Relaxed structures from a DFT study of an adlayer of SiF on Rh(100)

They can include metastable forms and reference structures, such as a clean host or a free molecule. Learned potentials proposed many of the starting structures, and made any amorphous part.

A slab (F17Rh80Si17), relaxed in rev-vdW-DF2 with the first 48 atoms held:
114
Lattice="10.7803 0 0 0 10.7803 0 0 0 25" pbc="T T F"
Rh 0 0 6
Rh 2.695 0 6
Rh 5.39 0 6
Rh 8.085 0 6
Rh 0 2.695 6
Rh 2.695 2.695 6
Rh 5.39 2.695 6
Rh 8.085 2.695 6
Rh 0 5.39 6
Rh 2.695 5.39 6
Rh 5.39 5.39 6
Rh 8.085 5.39 6
Rh 0 8.085 6
Rh 2.695 8.085 6
Rh 5.39 8.085 6
Rh 8.085 8.085 6
Rh 1.347 1.347 7.906
Rh 4.043 1.347 7.906
Rh 6.738 1.347 7.906
Rh 9.433 1.347 7.906
Rh 1.347 4.043 7.906
Rh 4.043 4.043 7.906
Rh 6.738 4.043 7.906
Rh 9.433 4.043 7.906
Rh 1.347 6.738 7.906
Rh 4.043 6.738 7.906
Rh 6.738 6.738 7.906
Rh 9.433 6.738 7.906
Rh 1.347 9.433 7.906
Rh 4.043 9.433 7.906
Rh 6.738 9.433 7.906
Rh 9.433 9.433 7.906
Rh 0 0 9.811
Rh 2.695 0 9.811
Rh 5.39 0 9.811
Rh 8.085 0 9.811
Rh 0 2.695 9.811
Rh 2.695 2.695 9.811
Rh 5.39 2.695 9.811
Rh 8.085 2.695 9.811
Rh 0 5.39 9.811
Rh 2.695 5.39 9.811
Rh 5.39 5.39 9.811
Rh 8.085 5.39 9.811
Rh 0 8.085 9.811
Rh 2.695 8.085 9.811
Rh 5.39 8.085 9.811
Rh 8.085 8.085 9.811
Rh 6.75 1.347 11.707
Rh 1.346 1.351 11.7
Rh 4.042 1.351 11.694
Rh 9.421 1.361 11.694
Rh 1.343 4.042 11.704
Rh 4.045 4.04 11.698
Rh 6.749 4.043 11.71
Rh 9.438 4.041 11.711
Rh 1.347 6.733 11.695
Rh 4.041 6.733 11.69
Rh 6.743 6.735 11.696
Rh 9.415 6.715 11.689
Rh 1.366 9.438 11.68
Rh 4.036 9.434 11.685
Rh 6.744 9.438 11.704
Rh 9.422 9.439 11.688
Rh 10.77 8.099 13.591
Rh 5.397 8.109 13.696
Rh 8.093 8.122 13.726
Rh 5.4 10.762 13.703
Rh 10.776 10.758 13.658
Rh 2.691 2.677 13.796
Rh 5.409 2.687 13.798
Rh 8.096 2.672 13.84
Rh 10.772 2.68 13.845
Rh 2.694 5.399 13.79
Rh 5.411 5.396 13.788
Rh 10.774 5.412 13.837
Rh 2.679 8.123 13.807
Rh 2.682 10.733 13.814
Rh 8.097 10.71 13.828
Rh 8.11 5.423 13.851
Si 6.725 1.218 15.128
Si 9.452 1.208 15.131
Si 1.336 1.259 15.133
Si 4.059 1.301 15.103
Si 1.358 4.04 15.147
Si 4.05 4.042 15.124
Si 1.329 6.817 15.118
Si 4.064 6.779 15.094
Si 6.739 6.873 15.093
Si 4.178 9.431 15.144
Si 6.751 4.049 15.154
Si 9.429 4.057 15.188
Si 9.484 6.924 15.206
Si 1.062 9.404 15.255
Si 8.197 9.379 15.733
F 9.468 1.187 16.739
F 1.347 1.287 16.734
F 4.046 1.339 16.699
F 6.725 1.339 16.721
F 1.365 4.028 16.742
F 4.046 4.045 16.718
F 6.728 4.061 16.747
F 1.387 6.711 16.73
F 4.057 6.745 16.691
F 6.723 6.795 16.691
F 4.146 9.429 16.735
F 6.905 9.5 16.711
F 9.447 4.087 16.787
Si 9.579 8.148 17.27
F 1.877 9.248 18.26
F 8.542 7.606 18.388
Si 0.5 8.692 18.815
F 0.804 7.412 19.696
F 10.647 9.82 19.736

A slab (F17Rh80Si17), relaxed in rev-vdW-DF2 with the first 48 atoms held:
114
Lattice="10.7803 0 0 0 10.7803 0 0 0 25" pbc="T T F"
Rh 0 0 6
Rh 2.695 0 6
Rh 5.39 0 6
Rh 8.085 0 6
Rh 0 2.695 6
Rh 2.695 2.695 6
Rh 5.39 2.695 6
Rh 8.085 2.695 6
Rh 0 5.39 6
Rh 2.695 5.39 6
Rh 5.39 5.39 6
Rh 8.085 5.39 6
Rh 0 8.085 6
Rh 2.695 8.085 6
Rh 5.39 8.085 6
Rh 8.085 8.085 6
Rh 1.347 1.347 7.906
Rh 4.043 1.347 7.906
Rh 6.738 1.347 7.906
Rh 9.433 1.347 7.906
Rh 1.347 4.043 7.906
Rh 4.043 4.043 7.906
Rh 6.738 4.043 7.906
Rh 9.433 4.043 7.906
Rh 1.347 6.738 7.906
Rh 4.043 6.738 7.906
Rh 6.738 6.738 7.906
Rh 9.433 6.738 7.906
Rh 1.347 9.433 7.906
Rh 4.043 9.433 7.906
Rh 6.738 9.433 7.906
Rh 9.433 9.433 7.906
Rh 0 0 9.811
Rh 2.695 0 9.811
Rh 5.39 0 9.811
Rh 8.085 0 9.811
Rh 0 2.695 9.811
Rh 2.695 2.695 9.811
Rh 5.39 2.695 9.811
Rh 8.085 2.695 9.811
Rh 0 5.39 9.811
Rh 2.695 5.39 9.811
Rh 5.39 5.39 9.811
Rh 8.085 5.39 9.811
Rh 0 8.085 9.811
Rh 2.695 8.085 9.811
Rh 5.39 8.085 9.811
Rh 8.085 8.085 9.811
Rh 6.75 1.347 11.706
Rh 1.346 1.351 11.7
Rh 4.042 1.351 11.694
Rh 9.421 1.361 11.694
Rh 1.343 4.042 11.704
Rh 4.045 4.04 11.698
Rh 6.749 4.043 11.71
Rh 9.438 4.041 11.711
Rh 1.347 6.733 11.695
Rh 4.041 6.733 11.69
Rh 6.743 6.735 11.696
Rh 9.415 6.715 11.689
Rh 1.366 9.438 11.68
Rh 4.036 9.434 11.685
Rh 6.744 9.438 11.704
Rh 9.422 9.439 11.688
Rh 10.771 8.099 13.591
Rh 5.397 8.109 13.696
Rh 8.093 8.122 13.726
Rh 5.4 10.762 13.703
Rh 10.776 10.758 13.658
Rh 2.691 2.677 13.796
Rh 5.409 2.687 13.798
Rh 8.096 2.672 13.84
Rh 10.772 2.68 13.845
Rh 2.694 5.399 13.79
Rh 5.411 5.396 13.788
Rh 10.774 5.412 13.838
Rh 2.679 8.123 13.807
Rh 2.682 10.733 13.813
Rh 8.097 10.71 13.828
Rh 8.109 5.422 13.851
Si 6.725 1.218 15.128
Si 9.452 1.208 15.131
Si 1.336 1.259 15.133
Si 4.059 1.301 15.103
Si 1.358 4.04 15.147
Si 4.05 4.042 15.124
Si 1.329 6.817 15.118
Si 4.064 6.779 15.094
Si 6.739 6.873 15.093
Si 4.178 9.431 15.143
Si 6.751 4.048 15.154
Si 9.429 4.057 15.188
Si 9.484 6.924 15.206
Si 1.063 9.405 15.255
Si 8.199 9.378 15.733
F 9.468 1.187 16.739
F 1.347 1.287 16.734
F 4.047 1.34 16.699
F 6.725 1.338 16.721
F 1.365 4.027 16.742
F 4.046 4.045 16.718
F 6.728 4.061 16.747
F 1.386 6.71 16.73
F 4.057 6.746 16.691
F 6.723 6.797 16.691
F 4.148 9.429 16.735
F 6.907 9.501 16.71
F 9.447 4.088 16.787
Si 9.578 8.143 17.273
F 1.879 9.243 18.262
F 8.54 7.604 18.391
Si 0.5 8.689 18.815
F 0.803 7.409 19.698
F 10.648 9.817 19.735
